DFT results

| formula | symmetry | system | theory | distance from Si to its nearest atom (in the bulk, charge +1) [Å] | Löwdin charge of Si (in the bulk, charge +1) [e] |
|---|---|---|---|---|---|
| BAs | F-43m | B-site Si in the core of the 30° B-core Shockley partial, Burgers vector 1/6⟨112⟩, line along ⟨110⟩, glide plane (111), core structure: glide set, with its core atoms paired along the line, one defect per 13.5 Å of line | r²SCAN | 2.28 | 0.28 |